DFT results

water-solvated [MoO$_{2}$(C$_{2}$HO$_{4}$)$_{2}$(C$_{2}$H$_{2}$O$_{4}$)] complex, octahedral, singlet, ligand bound by 4 carboxyl O, protonated at carboxyl O ×4; ligand, in any protonation state: oxalate
functional: B3LYP-D4/C-PCM with 12 explicit outer waters
mean Mo–O_carboxyl distance: 2.134 Å
average molybdenum–oxo bond length: 1.692 Å
number of solute–outer water hydrogen bonds with the solute as donor: 3
n$_{HB}$ accepted from outer-shell waters: 5